Simulation summary

| formula | system | functional | remark | infrared intensity I⊥ (per cell, field perpendicular to the surface plane) [km/mol] |
|---|---|---|---|---|
| bare Mo(110) | band of the C-H stretch of CH3 bonded to three Mo (the 3rd highest in wavenumber of 3 such; one mode per cell) at the reacting site after the step InMe3 → InMe2* + Me*, 1.1 nm² cell | r2SCAN+rVV10 | not checked against measurements; the product may have lower forms | 1.0 |